Computed values

[RPBE on r2SCAN geometries] initially bare Al(111), then modified (added F: 21.8 per nm²), recoil ejection of AlF from the surface, kick along the outward normal to the group AlF as a whole with ligands that it shared with its neighbours, which has 3 Al-Al, 5 Al-F and 1 F-Al bonds to the surface and whose Al lies 1.01 Å below the highest atom, 0.83 nm² cell at 0 K (remark: the same calculation in r2SCAN missed its lab check on differences between elements' cohesive energies): energy required to fully detach neutral AlF without re-optimisation of either fragment = 8.59 eV
[HSE06 on r2SCAN geometries] α-quartz SiO₂(0001), geminal silanol density 9.7 nm⁻², OH-to-Cl conversion 9.7 nm⁻², recoil ejection of SiCl3 from the surface, SiCl₃ launched as a whole along the outward normal, its Si having 1 bond to surface O and lying 1.94 Å below the outermost atom, 1.44 nm² surface cell, T = 0 K (remark: not checked against measurements): energy required to fully detach neutral SiCl₃ without re-optimisation of either fragment = 5.01 eV
[PBEsol on r2SCAN geometries] Si(111)–H (one H per top Si atom) modified by 5.2 nm⁻² of added H, recoil ejection of H from the surface, PKA: outermost H with 1 H–Si bond to the surface, direction: outward normal, cell: 1.15 nm², temperature: 0 K (remark: the same calculation in r2SCAN missed its lab check on differences between elements' cohesive energies): energy cost of removing a neutral hydrogen atom with all atomic positions fixed = 3.85 eV
[HSE06 on r2SCAN geometries] rearranged form of amorphous HfO2 with F, then modified (O replaced by 2 F: 0.8 per nm²), recoil ejection of HfF from the surface, kick along the outward normal to the group HfF as a whole, which has 2 Hf-O and 5 Hf-F bonds to the surface and whose Hf lies 1.77 Å below the highest atom, 1.19 nm² cell at 0 K (remark: not checked against measurements; a learned potential made the glass): energy required to fully detach neutral HfF without re-optimisation of either fragment = 21.31 eV